Simulation summary

## a-InGaZnO₄ model prepared by cooling at 270 K/ps, O atom (neighbours Zn at 1.93 Å (which has 4 O), Zn at 2.09 Å (4 O), In at 2.18 Å (4 O), In at 2.23 Å (6 O); 3.15 Å from the defect) at an O vacancy (charge 0; the missing O was bonded to 2 In and 1 Ga; nearest metals In at 1.7 Å, In at 1.8 Å, Ga at 2.4 Å, Ga at 3.5 Å and In at 3.7 Å), smeared by 1 eV, energy axis anchored to the peak position measured for ZnO
r²SCAN with half a core hole results
remark: not checked against measurements; a learned potential made the glass; includes a lasting rearrangement of the glass
peak cross-section of the O K-edge absorption (1st of 5 peaks): 1.01 Mb
peak cross-section of the O K-edge absorption (2nd of 5 peaks): 1.00 Mb
peak cross-section of the O K-edge absorption (3rd of 5 peaks): 0.82 Mb
peak cross-section of the O K-edge absorption (4th of 5 peaks): 0.73 Mb
peak cross-section of the O K-edge absorption (5th of 5 peaks): 0.45 Mb

## amorphous multicomponent oxide with In, Ga and Zn cations in a mole ratio of 2:1:3, O atom (neighbours Ga at 1.86 Å (which has 4 O), Zn at 1.96 Å (4 O), Zn at 2.05 Å (4 O), In at 2.26 Å (6 O)), defect-free, melt-quenched sample 3, broadened by 1 eV, energy scale aligned to the experimental peak of ZnO
r²SCAN with half a core hole results
remark: not checked against measurements; a learned potential made the glass
peak cross-section of the O K-edge absorption (1st of 2 peaks): 1.11 Mb
peak cross-section of the O K-edge absorption (2nd of 2 peaks): 1.17 Mb

## amorphous In-Zn oxide (In:Zn = 2:1), O atom (neighbours Zn at 2.03 Å (which has 4 O), In at 2.14 Å (5 O), In at 2.25 Å (6 O), In at 2.29 Å (6 O); 2.67 Å from the defect) at an O vacancy (charge 0; the missing O was bonded to 3 In and 1 Zn; nearest metals In at 1.7 Å, In at 2.2 Å, Zn at 2.3 Å, In at 2.7 Å and Zn at 3.4 Å), 1 eV broadening, energy scale calibrated to ZnO's measured peak
r²SCAN with half a core hole results
remark: not checked against measurements; a learned potential made the glass; it may ionize in a larger cell
peak cross-section of the O K-edge absorption (1st of 3 peaks): 1.06 Mb
peak cross-section of the O K-edge absorption (2nd of 3 peaks): 1.08 Mb
peak cross-section of the O K-edge absorption (3rd of 3 peaks): 0.91 Mb

## amorphous Ga-Zn mixed oxide with a molar Ga-to-Zn ratio of 1:1, O atom (neighbours Ga at 1.86 Å (which has 5 O), Zn at 1.93 Å (4 O), Zn at 1.95 Å (5 O); 3.22 Å from the defect) at an O vacancy (charge +2; the missing O was bonded to 1 Ga and 3 Zn; nearest metals Ga at 2.5 Å, Zn at 2.6 Å, Zn at 2.7 Å, Zn at 2.8 Å and Ga at 3.6 Å), smeared by 1 eV, energy axis anchored to the peak position measured for ZnO
r²SCAN with half a core hole results
remark: not checked against measurements; a learned potential made the glass; includes a lasting rearrangement of the glass
peak cross-section of the O K-edge absorption (1st of 4 peaks): 1.08 Mb
peak cross-section of the O K-edge absorption (2nd of 4 peaks): 1.12 Mb
peak cross-section of the O K-edge absorption (3rd of 4 peaks): 0.57 Mb
peak cross-section of the O K-edge absorption (4th of 4 peaks): 0.45 Mb

## amorphous In-Ga oxide (In:Ga = 1:2), O atom (neighbours Ga at 1.83 Å (which has 4 O), In at 2.07 Å (4 O), In at 2.13 Å (6 O)), defect-free, quenched sample 1, 1 eV broadening, energy scale calibrated to ZnO's measured peak
r²SCAN with a full core hole results
remark: not checked against measurements; a learned potential made the glass
peak cross-section of the O K-edge absorption (1st of 2 peaks): 1.37 Mb
peak cross-section of the O K-edge absorption (2nd of 2 peaks): 0.80 Mb